First-principles data

When an O interstitial neighboring substitutional Hf on the In site in bixbyite In2O3 (space group Ia-3, cubic) (charge 0, spin 1/2, on the In site with 6 O at a mean 2.19 Å, about C1 symmetry, nucleus: In with 6 O at 2.12 to 2.27 Å, 2.58 Å from the atom with the most spin) is calculated with r²SCAN on HSE06 geometries (remark: this charge is never the stable one; the isotropic part lacks core polarization), the isotropic part of the ¹¹⁵In hyperfine interaction is -82.7 MHz and the ¹¹⁵In dipolar hyperfine coupling T (A∥ = A_iso + 2T) is 2.56 MHz. When substitutional Ir on the Ga site in InGaZnO4 (space group P2/m, monoclinic) (Ga and Zn ordered in rows, charge 0, spin 1, about Cs symmetry, nucleus: In with 6 O at 2.16 to 2.25 Å, 3.72 Å from the atom with the most spin) is calculated with DD-PBE0 on HSE06 geometries (remark: the isotropic part lacks core polarization), the isotropic part of the ¹¹⁵In hyperfine interaction is 2.98 MHz and the ¹¹⁵In dipolar hyperfine coupling T (A∥ = A_iso + 2T) is 0.43 MHz. When substitutional Si on the In site neighboring substitutional O on the P site in cubic InP (space group F-43m, cubic) (charge +1, spin 1/2, about Cs symmetry, nucleus: In with 4 P at 2.55 to 2.58 Å, 4.17 Å from the atom with the most spin, mean of 2 alike) is calculated with r²SCAN on HSE06 geometries (remark: this charge is never the stable one; the isotropic part lacks core polarization; in a test radical the isotropic part was over 25% off the all-electron value), the isotropic part of the ¹¹⁵In hyperfine interaction is 53.6 MHz and the ¹¹⁵In dipolar hyperfine coupling T (A∥ = A_iso + 2T) is 3.69 MHz.